Calculated properties

RPBE//r2SCAN+rVV10 gives the etch step (*O)2Si(OH)2 + HCl(g) → (*O)SiCl(OH)2 + *OH (HCl breaking the Si-O back bond) on hydroxylated α-quartz SiO2(0001) with 9.7 geminal silanols per nm² (1.44 nm² surface cell) (remark: r2SCAN+rVV10 missed its lab check on barriers) a ΔE‡ relative to the adsorbed state of 1.96 eV, an E_TS − E_separated reactants of 2.03 eV, a reverse activation energy of 0.62 eV and a maximum energy climb along the reaction path, from any state to a later one of 2.03 eV.
rev-vdW-DF2//r2SCAN+rVV10 predicts that the reaction Hf(NO3)4 → Hf(NO3)3* + NO3* (with one of the surface's OH pulled off it and onto the Hf) on amorphous Ta2O5 with 4.7 OH/nm² (1.27 nm² supercell) (remark: r2SCAN+rVV10 missed its lab check on barriers; one patch of a glass that a learned potential made; the slab has a lower form) has a ΔE‡ (from the adsorbed state) of 1.35 eV and an energy of the transition state with respect to the separated reactants of -0.68 eV.
rev-vdW-DF2//r2SCAN+rVV10 predicts that the reaction Cl* + H* → HCl(g) (recombinative desorption) at neighbouring atoms of two dimers in one row (Si-Cl and Si-H) on otherwise clean Si(001)-2×1 with one As atom occupying the closest equivalent top site that is not bonded to the site (2.36 nm² surface cell) (remark: r2SCAN+rVV10 missed its lab check on barriers; a lower path may exist; no saddle was found) has an activation energy E_a of 2.44 eV.
rev-vdW-DF2//r2SCAN+rVV10 predicts that the reaction As (adatom) + P (top layer) → As (top layer) + P (adatom) (an adatom's exchange into the top layer) on clean GaP(110) surface (1.25 nm² surface cell) (remark: not checked against measurements; a lower path may exist) has an activation energy E_a of 1.10 eV and a reverse activation energy of 0.67 eV.
RPBE//r2SCAN+rVV10 predicts that the etch step *NH2 + *NH → *N + NH3(g) (NH3 forming from NH2 and a neighbouring NH; once the site has reacted with 3 HCl) on clean (10-10) facet of GaN (0.99 nm² surface cell) (remark: not checked against measurements; the initial surface may have a lower form) has a reaction barrier of 2.92 eV and a reverse activation energy relative to the adsorbed products of 0.61 eV.
rev-vdW-DF2//r2SCAN+rVV10 gives the etch step *NbOF2 + *F → NbOF3(g) (the Nb is an adatom, and takes F from the terrace) on Nb(110) with 7.3 F per nm² on its terrace (1.23 nm² cell) (remark: not checked against measurements; a higher saddle may lie on the way; its electronic state is in doubt) an energy barrier of 0.20 eV, a reverse activation energy from the adsorbed products of 0.05 eV and a highest overall barrier between any state and a later state, with the desorption step counted of 2.69 eV.
RPBE//r2SCAN+rVV10 predicts that the reaction O-H* + (O)2HfCl2* → (O)3HfCl* + HCl (later ligand exchange; following O-H* + HfCl4 → O-HfCl3* + HCl and then O-H* + O-HfCl3* → (O)2HfCl2* + HCl; the grafted Hf is bonded to two O and two OH of the surface) on hydroxylated α-Al2O3(0001) surface (15.3 bridging OH nm⁻²) (1.37 nm² surface cell) (remark: r2SCAN+rVV10 missed its lab check on barriers; no saddle was found) has an activation energy E_a of 0.73 eV and an energetic span δE, max(E_j − E_i) with state j after state i, desorption included of 0.88 eV.
r2SCAN+rVV10 gives the etch step (*Si)2(*SiCl)Si• + HBr(g) → (*Si)2(*SiCl)SiBr + H(g) (the dangling bond taking Br from HBr) on (2×1)-reconstructed Si(100) carrying one Cl on every dimer atom (1.18 nm² surface cell) (remark: this method missed its lab check on barriers; semilocal DFT tends to lower or remove radicals' barriers) a ΔE‡ relative to the adsorbed state of 0.56 eV, an E_TS − E_separated reactants of 0.31 eV, a reverse activation energy from the adsorbed products of 0.07 eV and a highest overall barrier between any state and a later state, with the desorption step counted of 0.56 eV.
rev-vdW-DF2//r2SCAN+rVV10 gives the reaction thiophene → C4H4S* (with its ring open) on bare copper(111) (0.88 nm² supercell) (remark: r2SCAN+rVV10 missed its lab check on barriers) a ΔE‡ (from the adsorbed state) of 0.80 eV and an energy of the transition state with respect to the separated reactants of 0.22 eV.
r2SCAN+rVV10 predicts that the reaction Si2H6 → SiH3* + SiH3* (dissociative adsorption) on bare Mo(110) (1.12 nm² cell) (remark: this method missed its lab check on barriers; no saddle was found; the barrier from the intact adsorbed state is unknown) has an activation energy from the start of the reaction path of 0.00 eV.
HSE06-D3(BJ)//r2SCAN+rVV10 gives the reaction SiH4(g) → SiH3* + H* (dissociative adsorption; SiH3 goes to the In adatom and H to the In rest atom) at an adatom and the nearest rest atom (bare In and bare In) on clean InN(0001)-(2×2) surface with In adatoms (1.30 nm² surface cell) (remark: r2SCAN+rVV10 missed its lab check on barriers; other bonds change too) a transition-state energy relative to the adsorbed state of 0.13 eV, an E_TS − E(separated reactants) of -0.42 eV, a reverse activation energy of 0.51 eV and an overall barrier height, largest energy difference between any state and a later, higher one of 0.13 eV.
ωB97M-V//r2SCAN+rVV10 with a CCSD(T) cluster correction predicts that the etch step (*Ge)2GeF2 + HF(g) → (*Ge)GeF3 + *GeH (HF breaking the Ge-Ge back bond; once the site has reacted with 1 HF) on Si0.5Ge0.5(100)-(2×1), with one H on each dimer atom (1.22 nm² cell) (remark: r2SCAN+rVV10 missed its lab check on barriers; one random arrangement of the alloy) has a ΔE‡ relative to the adsorbed state of 2.26 eV, an E_TS − E_separated reactants of 1.84 eV and a reverse activation energy of 1.89 eV.
r2SCAN+rVV10 predicts that the etch step (*N)3SiF + HF(g) → (*N)2SiF2 + *NH (HF breaking the Si-N back bond) on amorphous Si3N4 with 4.3 NH2 and 4.3 NH per nm² (at the Si that starts bonded to F at 1.60, N at 1.73, N at 1.76 and N at 1.78 Å, whose 1.78 Å bond breaks, 1.16 nm² cell) (remark: this method missed its lab check on barriers; its edge-sharing tetrahedra may be unusually reactive; one patch of a glass that a learned potential made; one site of one small amorphous model; the surface is metastable, as it has a lower form) has an intrinsic activation barrier (referenced to the adsorbed reactants) of 1.18 eV, an energy of the transition state with respect to the infinitely separated reactants of 0.38 eV and a reverse activation energy of 2.46 eV.
rev-vdW-DF2 on r2SCAN+rVV10 geometries gives the reaction Si-Si + NH3 → Si-NH2 + H-Si of one molecule with one Si-Si bond in a-SiOₓ (x = 1.5, Si44O66 model) (averaged over 3 representative bonds) (remark: barely checked against measurements; the glass is a bond-switching model; probably about 0.2 eV too low, to judge by coupled cluster on molecules; many such bonds gave no path; at some sites it includes the molecule's move from another atom, where it may react more easily) an activation energy relative to the molecule's lowest-energy state next to the bond of 2.98 eV.
r2SCAN+rVV10 predicts that the reaction B-N + H2 → B-H + H-N of one molecule with one B-N bond in sp²-bonded amorphous phase of BN (at the bond site of the lowest-energy saddle point identified) (remark: barely checked against measurements; the glass is a bond-switching model; probably about 0.2 eV too low, to judge by coupled cluster on molecules; the H passes by way of another atom) has an activation energy relative to the molecule's lowest-energy state next to the bond of 0.37 eV.
ωB97M-V//r2SCAN+rVV10 predicts that the reaction O-H* + Ru(tmm)(CO)3 → O-Ru(CO)3(tmm·H)* (Ru(tmm)(CO)3 = tricarbonyl(trimethylenemethane)ruthenium) on amorphous WO3 with 4.1 OH/nm² (model of the native oxide on W) (1.46 nm² supercell) (remark: r2SCAN+rVV10 missed its lab check on barriers; one patch of a glass that a learned potential made) has a ΔE‡ (from the adsorbed state) of 0.92 eV and an energy of the transition state with respect to the separated reactants of 0.18 eV.
HSE06-D3(BJ)//r2SCAN+rVV10 gives the reaction C6H6N* + H2O → aniline + OH* at a full inhibitor layer of aniline (bound by aniline + OH* → C6H6N* + H2O; 2.7 per nm²) on native oxide of molybdenum, modeled as amorphous MoO3 with 4.1 OH per nm² (1.46 nm² supercell) (remark: r2SCAN+rVV10 missed its lab check on layers' densities and losses; from a constrained structure, not a true saddle; one patch of a glass that a learned potential made) a ΔE‡ (from the adsorbed state) of 0.58 eV and an energy of the transition state with respect to the separated reactants of 0.54 eV.
rev-vdW-DF2//r2SCAN+rVV10 predicts that the reaction O-GaMe2* → O-Ga(CH2)* + CH4 (hydrogen transfer between ligands; following O-H* + GaMe3 → O-GaMe2* + CH4; the grafted Ga is bonded to one O and one OH of the surface) on OH-terminated β-Ga2O3(010) with 5.8 terminal OH/nm² plus 5.8 bridging OH/nm² (1.37 nm² surface cell) (remark: not checked against measurements; a lower path may exist; other bonds change too) has an activation energy E_a of 2.50 eV and a reverse activation energy from the adsorbed products of 2.57 eV.
ωB97M-V//r2SCAN+rVV10 gives the reaction H2(g) + CH3* → H* + CH4(g) (exchange with a surface group; the molecule's H atom bonds to the surface group's C atom, and the rest of the molecule stays on the surface) at a surface In atom on otherwise clean InP(001)-2×4 with mixed dimers (a neighbouring P bears H, 2.77 nm² cell) (remark: not checked against measurements) a transition-state energy relative to the adsorbed state of 1.90 eV, an E_TS − E(separated reactants) of 1.84 eV and a reverse activation energy from the adsorbed products of 2.47 eV.
r2SCAN+rVV10 predicts that the reaction Si-H + H2 → Si-H + H2 of one molecule with one Si-H bond in hydrogenated amorphous silicon, with 10% H (modelled as H12Si108) (at one 1.5 Å bond picked for a low transition state, with the attacked Si bonded to 1 H and 3 Si, and the leaving H to 1 Si) (remark: barely checked against measurements; a learned potential made the glass; other bonds change too; probably about 0.2 eV too low, to judge by coupled cluster on molecules; the highest of 2 saddles; a higher saddle may lie on the way) has an activation energy relative to the molecule's lowest-energy state next to the bond of 0.71 eV.
rev-vdW-DF2//r2SCAN+rVV10 predicts that the reaction CH3* + H* → CH4(g) (recombinative desorption) at two neighbouring top atoms (Ga-CH3 and Ga-H) on otherwise H-covered GaN(0001), with one Sc atom in the nearest like top site that isn't bonded to the site (H on three top atoms in four, 1.05 nm² cell) (remark: r2SCAN+rVV10 missed its lab check on barriers; the surface rearranged as it relaxed) has an activation energy E_a of 3.32 eV and a reverse activation energy from the adsorbed products of 0.60 eV.
rev-vdW-DF2//r2SCAN+rVV10 gives the reaction AsH3(g) → AsH2* + H* (dissociative adsorption; AsH2 goes to the Ge atom and H to the Sn atom) at the two atoms of one dimer (bare Ge and bare Sn) on clean Ge(001)-2×1 (2.56 nm² cell) (remark: r2SCAN+rVV10 missed its lab check on barriers) a transition-state energy relative to the adsorbed state of 0.91 eV, an E_TS − E(separated reactants) of 0.25 eV and a reverse activation energy of 1.29 eV.
HSE06-D3(BJ)//r2SCAN+rVV10 with a ωB97M-V cluster correction gives the etch step (*Ge)3GeH + H2O(g) → (*Ge)2GeH(OH) + *GeH (H2O breaking the Ge-Ge back bond) on Ge(111), with one H on each top Ge atom (1.25 nm² cell) (remark: r2SCAN+rVV10 missed its lab check on barriers) an intrinsic activation barrier (referenced to the adsorbed reactants) of 2.17 eV, an energy of the transition state with respect to the infinitely separated reactants of 2.06 eV, a reverse activation energy of 1.12 eV and a ΔE‡_overall (maximum of E_j − E_i with state j after state i) of 2.17 eV.
HSE06-D3(BJ)//r2SCAN+rVV10 gives the reaction C (adatom) + Si (top layer) → C (top layer) + Si (adatom) (an adatom's exchange into the top layer) on clean Si0.5Ge0.5(001)-(2×1) with a_in-plane = a_Si (ε = −2.0%) (2.36 nm² surface cell) (remark: not checked against measurements; one random arrangement of the alloy) an activation energy E_a of 1.01 eV and a reverse activation energy of 1.39 eV.
rev-vdW-DF2 on r2SCAN+rVV10 geometries gives the reaction Si-N + H2O → Si-OH + H-N of one molecule with one Si-N bond in non-crystalline Hf2Si2O5N2 (one representative 1.7 Å bond, attacked Si coordinated by 2 O and 2 N, leaving N by 3 Si at 122° and 123° to that bond) (remark: barely checked against measurements; a learned potential made the glass; other bonds change too; probably about 0.2 eV too low, to judge by coupled cluster on molecules; the search is unsure in glasses with a metal; the highest of 2 saddles; includes the molecule's move from another atom, where it may react more easily; the attacked bond doesn't fully break; a higher saddle may lie on the way) an activation energy relative to the molecule's lowest-energy state next to the bond of 2.65 eV.
r2SCAN+rVV10 predicts that the reaction O-H* + Si(OEt)4 → O-Si(OEt)3* + EtOH (first ligand exchange) on m-HfO2(-111) surface with mixed hydroxylation, 2.3 bridging and 2.3 terminal OH per nm² (1.31 nm² surface cell) (remark: this method missed its lab check on barriers) has a transition-state energy relative to the adsorbed state of 0.63 eV, an E_TS − E(separated reactants) of -1.98 eV, a reverse activation energy from the adsorbed products of 0.59 eV and an energetic span δE, max(E_j − E_i) with state j after state i, desorption included of 0.94 eV.
r2SCAN on r2SCAN+rVV10 geometries predicts that the reaction P-O + NH3 → P-NH2 + H-O of one molecule with one P-O bond in P2O5-SiO2 glass with an atomic ratio Si:P of 8:1 (model composition Si32P4O74) (at the bond site of the lowest-energy saddle point identified) (remark: barely checked against measurements; the glass is a bond-switching model; probably about 0.2 eV too low, to judge by coupled cluster on molecules; a higher saddle may lie on the way) has an activation energy relative to the molecule's lowest-energy state next to the bond of 1.41 eV.
rev-vdW-DF2//r2SCAN+rVV10 predicts that the reaction [C2H5O]* + Ru(EtCp)2 → EtCp* + [C2H5O]Ru(EtCp) (Ru(EtCp)2 = bis(ethylcyclopentadienyl)ruthenium) at a full inhibitor layer of ethanol (bound by EtOH → C2H5O* + ½ H2; 6.7 per nm²), less one molecule per cell, on bare TiN(100) (1.78 nm² cell) (remark: not checked against measurements; a lower path may exist; from a constrained structure, not a true saddle; its electronic state is in doubt) has a ΔE‡ (from the adsorbed state) of 6.27 eV.
RPBE//r2SCAN+rVV10 gives the reaction O-H* + InCp → O-In* + CpH (first ligand exchange) on hydroxylated bixbyite In2O3(111), with 3.4 bridging OH per nm² (1.78 nm² cell) (remark: r2SCAN+rVV10 missed its lab check on barriers; a higher saddle may lie on the way; a lower path may exist) a transition-state energy relative to the adsorbed state of 1.37 eV, an E_TS − E(separated reactants) of 0.81 eV and a reverse activation energy from the adsorbed products of 0.69 eV.
ωB97M-V//r2SCAN+rVV10 with a CCSD(T) cluster correction predicts that the reaction NH2(g) + H* → NH3(g) (abstraction by a radical) at a surface C atom at a step's edge on step-and-terrace 4H-SiC(0001) surface, H-covered, with a step height of one bilayer (2.62 nm² surface cell) (remark: r2SCAN+rVV10 missed its lab check on barriers) has a transition-state energy relative to the adsorbed state of 0.51 eV, an E_TS − E(separated reactants) of 0.28 eV, a reverse activation energy from the adsorbed products of 0.83 eV and an energetic span δE, max(E_j − E_i) with state j after state i, desorption included of 0.51 eV.
RPBE//r2SCAN+rVV10 predicts that the ligand transfer Cl* + HCOOH → HCOO* + HCl, which hands HCOO to a top Cu atom (originally bonded to 4 Cl) on CuCl2(001) (1.67 nm² cell) (remark: r2SCAN+rVV10 missed its lab check on barriers; a lower magnetic state may exist; its electronic state is in doubt; the saddle may be that of another motion) has a ΔE‡ relative to the adsorbed state of 1.65 eV, an E_TS − E_separated reactants of 1.74 eV, a reverse activation energy from the adsorbed products of 0.64 eV and a highest overall barrier between any state and a later state, with the desorption step counted of 1.74 eV.
rev-vdW-DF2//r2SCAN+rVV10 predicts that the reaction imidazole → C3H3N2* + H* (by C-H scission) on bare tungsten(110) (1.13 nm² supercell) (remark: r2SCAN+rVV10 missed its lab check on barriers; a lower path may exist) has a ΔE‡ (from the adsorbed state) of 1.03 eV and an energy of the transition state with respect to the separated reactants of -1.45 eV.